spinel NiCo2S4, +3% strain applied along the [001] axis by SCAN => density of states N(E) averaged over approximately EF ± 0.4 eV 0.497 states/eV per atom
ZrTa6C7 (R-3m), at a pressure of 16 GPa by r2SCAN => density of states N(E) averaged over approximately EF ± 0.4 eV 0.268 states/eV per atom
Si8C7Ge (P3m1), at a pressure of 4 GPa by LDA (VWN) => density of states N(E) averaged over approximately EF ± 0.4 eV 0.111 states/eV per atom
TiMo2ReTe8 (P-6m2), at a pressure of 3 GPa by rev-vdW-DF2 => density of states N(E) averaged over approximately EF ± 0.4 eV 0.456 states/eV per atom
MoVS4 (P-3m1) by optB86b-vdW => density of states N(E) averaged over approximately EF ± 0.4 eV 0.305 states/eV per atom, spin polarization around the Fermi energy -14.45 %, highest spin magnetic moment among all atomic sites 0.643 μB
NbW2TiSe8 (Pmm2) by rev-vdW-DF2 => density of states N(E) averaged over approximately EF ± 0.4 eV 0.556 states/eV per atom
Hf2TiN3 (C2/m) by PBEsol => density of states N(E) averaged over approximately EF ± 0.4 eV 0.339 states/eV per atom
Zr3Al3C5 (P63/mmc), -4.5% biaxial strain in the (10-10) plane, other dimensions held by r2SCAN => density of states N(E) averaged over approximately EF ± 0.4 eV 0.082 states/eV per atom, E_strain 87.12 meV atom⁻¹, avg. in-plane stress (+ = tension) -28.01 GPa
In (I-43m) by PBE+D3 (remark: doubtful) => density of states N(E) averaged over approximately EF ± 0.4 eV 0.458 states/eV per atom
Ga2In3BN6 (Amm2) by WC (remark: doubtful) => density of states N(E) averaged over approximately EF ± 0.4 eV 0.117 states/eV per atom
ZrHfMo4N6 (P-3m1), -2% uniaxial strain along [0001] by PBEsol => density of states N(E) averaged over approximately EF ± 0.4 eV 0.347 states/eV per atom, E_strain 8.690 meV atom⁻¹, uniaxial stress (+ tensile, − compressive) -13.02 GPa
Ti2Mo2Ge3Si5 (Amm2) by r2SCAN => density of states N(E) averaged over approximately EF ± 0.4 eV 0.418 states/eV per atom
ordered TaReSe0.5Te3.5 (P3m1) by r2SCAN+rVV10 => density of states N(E) averaged over approximately EF ± 0.4 eV 0.649 states/eV per atom
LaThW2B8 (Amm2) by PBEsol => density of states N(E) averaged over approximately EF ± 0.4 eV 0.237 states/eV per atom
Au5Hg (P3m1) by PBEsol => density of states N(E) averaged over approximately EF ± 0.4 eV 0.302 states/eV per atom
Mn5Fe5B4Si2 (Cm), (001) biaxial strain, ε∥ = -3%, ε⊥ = 0 by PBEsol => density of states N(E) averaged over approximately EF ± 0.4 eV 0.959 states/eV per atom, spin polarization around the Fermi energy -5.82 %, highest spin magnetic moment among all atomic sites 1.367 μB, avg. in-plane stress (+ = tension) -15.57 GPa
Hf4Co7Ge6 (Im-3m) by PBE => density of states N(E) averaged over approximately EF ± 0.4 eV 0.483 states/eV per atom
CsTe2O6 (R-3m), (11-20) in-plane biaxial strain of -1% by PBEsol (remark: doubtful: the cells may differ in a second way, such as a distortion that only some of them made, so their differences needn't come from the stated change) => density of states N(E) averaged over approximately EF ± 0.4 eV 0.070 states/eV per atom, E_strain 5.464 meV atom⁻¹, avg. in-plane stress (+ = tension) -1.799 GPa
V12AlSn3 (Pmmm), at 10 GPa by PBE (remark: doubtful) => density of states N(E) averaged over approximately EF ± 0.4 eV 1.228 states/eV per atom
PtNi7Si8 (Cm) by RPBE => density of states N(E) averaged over approximately EF ± 0.4 eV 0.299 states/eV per atom
TiNbW2Co8 (P3m1), (11-20) in-plane biaxial strain of +2.25% by vdW-DF-cx => density of states N(E) averaged over approximately EF ± 0.4 eV 1.528 states/eV per atom, spin polarization around the Fermi energy -2.80 %, highest spin magnetic moment among all atomic sites 0.329 μB
Al3B5N8 (P3m1), at a pressure of 3 GPa by LDA => density of states N(E) averaged over approximately EF ± 0.4 eV 0.178 states/eV per atom
Pb3HfNb2O9 (Cmmm) by TPSS => density of states N(E) averaged over approximately EF ± 0.4 eV 0.294 states/eV per atom
ScBN2 (Cm) by PBE => density of states N(E) averaged over approximately EF ± 0.4 eV 0.107 states/eV per atom
TaAsI (P-6m2) by PBE+D3(BJ) => density of states N(E) averaged over approximately EF ± 0.4 eV 0.634 states/eV per atom
W2MoReTe8 (Pm) by r2SCAN => density of states N(E) averaged over approximately EF ± 0.4 eV 0.319 states/eV per atom
WMo2N3 (C2/m), +3.6% shear, axes [100] and [010] by PBEsol => density of states N(E) averaged over approximately EF ± 0.4 eV 0.455 states/eV per atom, E_strain 10.97 meV atom⁻¹, τ 9.948 GPa
AuCu5Sn6 (P-3m1), -0.75% strain applied along the [0001] axis by AM05 => density of states N(E) averaged over approximately EF ± 0.4 eV 0.319 states/eV per atom, E_strain 0.518 meV atom⁻¹, uniaxial stress (+ tensile, − compressive) -1.148 GPa
ordered W0.375Mo0.625N (Cm) by r2SCAN => density of states N(E) averaged over approximately EF ± 0.4 eV 0.376 states/eV per atom
Ti4Hf4CN7 (Amm2), at the lattice parameters of Ti4V4CN7 by PBEsol => density of states N(E) averaged over approximately EF ± 0.4 eV 0.271 states/eV per atom
SbBr4 (Cmmm), on the lattice of SbI4 by PBE => density of states N(E) averaged over approximately EF ± 0.4 eV 0.715 states/eV per atom
NiSe (Fm-3m) by revTPSS => density of states N(E) averaged over approximately EF ± 0.4 eV 0.729 states/eV per atom